DFT results

formula; symmetry; system; theory; remark; result
W(110) (clean surface); -; "C atom (in C4H12N2Sn; bonded to 3 H and N; one of 4 alike) of reacted Sn(NMe2)4 (split into C4H12N2Sn (on W) and 2 × C2H6N (on W)), coverage = 0.88/nm2"; r²SCAN on r²SCAN+rVV10 geometries; other products may be lower; "ground-state QTAIM charge of C 0.37 e; spread of initial-state C 1s binding-energy shifts over like sites (maximum minus minimum) 0.19 eV"
Ir(111), with a quarter layer of O in fcc hollows (2×2); -; "C atom (bonded to 3 H and N; one of 8 alike) of intact adsorbed Ti(NMe2)4, coverage 0.98 per nm²"; r²SCAN on r²SCAN+rVV10 geometries; partly dissociated, with a bond stretched by over 18%; "ground-state QTAIM charge of C 0.28 e; QTAIM charge of C in the presence of the core hole, including the hole's charge -0.81 e; Bader electrons gained by the adsorbate upon core-hole creation (overestimates the charge transfer) 0.54; spread of initial-state C 1s binding-energy shifts over like sites (maximum minus minimum) 0.69 eV"
clean Si-Co-Si trilayer-terminated CoSi2(111); -; C atom (bonded to 2 H, O and C) of intact adsorbed EtOH, coverage = 0.91/nm2; r²SCAN on r²SCAN+rVV10 geometries; -; "ground-state QTAIM charge of C 0.41 e; QTAIM charge of C in the presence of the core hole, including the hole's charge -0.69 e; Bader electrons gained by the adsorbate upon core-hole creation (overestimates the charge transfer) 0.48"
hydrogen-passivated Si0.5Ge0.5(100)-2×1 surface (one H on each dimer atom); -; "C atom (in C4F6; bonded to 2 C and F; one of 2 alike) of reacted hexafluorobutadiene (inserted into a surface Ge-Si bond), coverage = 0.82/nm2"; r²SCAN on r²SCAN+rVV10 geometries; "one random arrangement of the alloy; other products may be lower"; "ground-state QTAIM charge of C 0.56 e; spread of initial-state C 1s binding-energy shifts over like sites (maximum minus minimum) 0.08 eV"
p(2×2) asymmetric-dimer reconstruction of clean Si(100); -; "C atom (in C3H9OSi; bonded to 3 H and Si; one of 3 alike) of reacted SiMe3(OMe) (split into C3H9OSi (on Si) and CH3 (on Si)), coverage = 0.85/nm2"; r²SCAN on r²SCAN+rVV10 geometries; other products may be lower; "ground-state QTAIM charge of C -0.70 e; QTAIM charge of C in the presence of the core hole, including the hole's charge -1.41 e; Bader electrons gained by the adsorbate upon core-hole creation (overestimates the charge transfer) 0.11; spread of initial-state C 1s binding-energy shifts over like sites (maximum minus minimum) 0.13 eV"
a-SiO2 functionalized with OH at 4.1 groups/nm²; -; "C atom (in C4H12NSi; bonded to 2 H, N and C; one of 2 alike) of the adsorbed product of the step O-H* + SiH2(NEt2)2 → O-SiH2(NEt2)* + HNEt2, coverage = 0.69/nm2"; r²SCAN on r²SCAN+rVV10 geometries; "one small patch, and a learned potential made the glass; the surface is metastable, as it has a lower form; the product may have lower forms"; "ground-state QTAIM charge of C 0.36 e; QTAIM charge of C in the presence of the core hole, including the hole's charge -0.76 e; Bader electrons gained by the adsorbate upon core-hole creation (overestimates the charge transfer) 0.08; spread of initial-state C 1s binding-energy shifts over like sites (maximum minus minimum) 0.21 eV"
a-HfO2 functionalized with OH at 6.7 groups/nm²; -; "C atom (bonded to 3 F and C; C-F 1.33 to 1.35 Å, C-C 1.54 Å) of intact adsorbed hexafluoroacetylacetone (enol), coverage = 0.84/nm2"; r²SCAN on r²SCAN+rVV10 geometries; "one small patch, and a learned potential made the glass; at best metastable, as a reacted form is lower; a bond of the surface opens"; "ground-state QTAIM charge of C 1.84 e; QTAIM charge of C in the presence of the core hole, including the hole's charge 0.91 e; Bader electrons gained by the adsorbate upon core-hole creation (overestimates the charge transfer) 0.19"
Ru(0001) with a quarter monolayer of atomic oxygen adsorbed at hcp hollows in a (2×2) arrangement; -; "C atom (bonded to 3 H and C; one of 2 alike) of intact adsorbed acetone, coverage = 0.99/nm2"; r²SCAN on r²SCAN+rVV10 geometries; -; "ground-state QTAIM charge of C -0.07 e; QTAIM charge of C in the presence of the core hole, including the hole's charge -1.14 e; Bader electrons gained by the adsorbate upon core-hole creation (overestimates the charge transfer) 0.51; spread of initial-state C 1s binding-energy shifts over like sites (maximum minus minimum) 0.19 eV"
Mo(110) (clean surface); -; "C atom (in C8H10O2Ru; bonded to 3 H and C; one of 2 alike) of the adsorbed product of the step Ru(dmbd)(CO)3 → Ru(dmbd)(CO)2* + CO* (dmbd = 2,3-dimethylbutadiene), coverage = 0.89/nm2"; r²SCAN on r²SCAN+rVV10 geometries; the product may have lower forms; "ground-state QTAIM charge of C 0.02 e; spread of initial-state C 1s binding-energy shifts over like sites (maximum minus minimum) 0.10 eV"
a-Al2O3 functionalized with OH at 7.2 groups/nm²; -; C atom (bonded to 3 H and N) of intact adsorbed HNEtMe, coverage = 0.90/nm2; r²SCAN on r²SCAN+rVV10 geometries; "one small patch, and a learned potential made the glass; the surface is metastable, as it has a lower form"; "ground-state QTAIM charge of C 0.27 e; QTAIM charge of C in the presence of the core hole, including the hole's charge -0.78 e; Bader electrons gained by the adsorbate upon core-hole creation (overestimates the charge transfer) 0.09"
ordered Hf0.5Zr0.5O2; Pc, monoclinic; carbon-carbon pair (C_O–C_O), polar orthorhombic phase, Hf and Zr in alternate (001) planes, charge 0, on the O site with 2 Hf at 2.12 to 2.24 Å and 2 Zr at 2.15 to 2.26 Å and the O site with 2 Hf at 2.13 to 2.25 Å and 2 Zr at 2.13 to 2.26 Å, atom: C with 1 C at 1.36 Å, 2 Zr at 2.19 to 2.23 Å and 2 Hf at 2.45 to 2.82 Å, part of the defect; r²SCAN; -; C Bader charge q (ground state) -1.04 e
bare a-InGaZnO4 surface; -; "C atom (bonded to 2 H, C and Al; C-C 1.54 Å, C-Al 1.95 Å) of intact adsorbed AlEt3, coverage = 0.86/nm2"; r²SCAN on r²SCAN+rVV10 geometries; "one small patch, and a learned potential made the glass; at best metastable, as a reacted form is lower"; "ground-state QTAIM charge of C -0.71 e; QTAIM charge of C in the presence of the core hole, including the hole's charge -1.35 e; Bader electrons gained by the adsorbate upon core-hole creation (overestimates the charge transfer) 0.11"
4H-SiC; P63mc, hexagonal; nitrogen-nitrogen pair (N_i–N_i), polytype 4H, defect charge 0, C position with 4-fold Si coordination at 1.89 Å; r²SCAN; -; "C Bader charge (one atom, 1.0 Å from the defect center) -0.62 e; Si Bader charge (one atom, 1.3 Å from the defect center) 2.92 e; Si Bader charge (one atom, 2.3 Å from the defect center) 2.74 e; C Bader charge (one atom, 2.5 Å from the defect center) -1.63 e; C Bader charge (one atom, 2.6 Å from the defect center) -2.79 e; Si Bader charge (one atom, 2.6 Å from the defect center) 2.75 e"
Rh(111) (clean surface); -; C atom (bonded to H and 2 C) of intact adsorbed MgCp2, coverage = 1.01/nm2; r²SCAN on r²SCAN+rVV10 geometries; "partly dissociated, with a bond stretched by over 18%; at best metastable, as a reacted form is lower"; "ground-state QTAIM charge of C -0.11 e; QTAIM charge of C in the presence of the core hole, including the hole's charge -1.24 e; Bader electrons gained by the adsorbate upon core-hole creation (overestimates the charge transfer) 0.82"
ZrO2(-111) (monoclinic, hydroxylated, bridging OH at 4.5 nm⁻²); -; "C atom (in C6H13S; bonded to 2 H and 2 C; one of 4 alike) of reacted HexSH (split into C6H13S (on Zr) and H (on O)), coverage = 0.75/nm2"; r²SCAN on r²SCAN+rVV10 geometries; other products may be lower; "ground-state QTAIM charge of C 0.08 e; QTAIM charge of C in the presence of the core hole, including the hole's charge -1.05 e; Bader electrons gained by the adsorbate upon core-hole creation (overestimates the charge transfer) 0.15; spread of initial-state C 1s binding-energy shifts over like sites (maximum minus minimum) 0.23 eV"
distorted, bare (100) slab of cubic TaN; -; "C atom (bonded to 3 H and Si, and to Ta of the surface; one of 2 alike) of intact adsorbed SiMe3(NHSiMe3), coverage = 0.65/nm2"; r²SCAN on r²SCAN+rVV10 geometries; "the thin slab distorts; the surface is metastable, as it has a lower form; at best metastable, as a reacted form is lower; the hole is probably overscreened in this small cell"; "QTAIM charge of C in the presence of the core hole, including the hole's charge -1.50 e; Bader electrons gained by the adsorbate upon core-hole creation (overestimates the charge transfer) 0.40"
bare Cu(111); -; C atom (bonded to 3 H and C) of intact adsorbed BuNH2, coverage 1.14 per nm²; r²SCAN on r²SCAN+rVV10 geometries; the hole is probably overscreened in this small cell; "QTAIM charge of C in the presence of the core hole, including the hole's charge -1.10 e; Bader electrons gained by the adsorbate upon core-hole creation (overestimates the charge transfer) 0.34"
clean RuAl(110) surface; -; "C atom (bonded to 3 H and Si; one of 3 alike) of intact adsorbed SiMe3(OH), coverage = 1.00/nm2"; r²SCAN on r²SCAN+rVV10 geometries; -; "ground-state QTAIM charge of C -0.71 e; spread of initial-state C 1s binding-energy shifts over like sites (maximum minus minimum) 0.26 eV"
gaseous trimethylsilane (SiHMe3); -; "C atom (bonded to 3 H and Si; one of 3 alike), isolated molecule"; r²SCAN on r²SCAN+rVV10 geometries; -; "ground-state QTAIM charge of C -0.76 e; QTAIM charge of C in the presence of the core hole, including the hole's charge -1.40 e"
bare anatase-phase TiO2 (101) substrate; -; C atom (bonded to H and 2 O) of intact adsorbed HCOOH, coverage = 0.86/nm2; r²SCAN on r²SCAN+rVV10 geometries; -; ground-state QTAIM charge of C 1.69 e
hydroxyl-covered β-Ga2O3(010) slab with 5.8 terminal and 5.8 bridging OH per nm² of surface; -; "C atom (in C2H6Ga; bonded to 3 H and Ga; one of 2 alike) of the adsorbed product of the step O-H* + GaMe3 → O-GaMe2* + CH4, coverage = 0.73/nm2"; r²SCAN on r²SCAN+rVV10 geometries; the product may have lower forms; "ground-state QTAIM charge of C -0.45 e; QTAIM charge of C in the presence of the core hole, including the hole's charge -1.23 e; Bader electrons gained by the adsorbate upon core-hole creation (overestimates the charge transfer) 0.17; spread of initial-state C 1s binding-energy shifts over like sites (maximum minus minimum) 0.31 eV"
gaseous (1,5-cyclooctadiene)dimethylplatinum (PtMe2(cod)); -; "C atom (bonded to 3 H and Pt; one of 2 alike), isolated, in vacuum"; r²SCAN on r²SCAN+rVV10 geometries; -; "ground-state QTAIM charge of C -0.23 e; QTAIM charge of C in the presence of the core hole, including the hole's charge -1.07 e"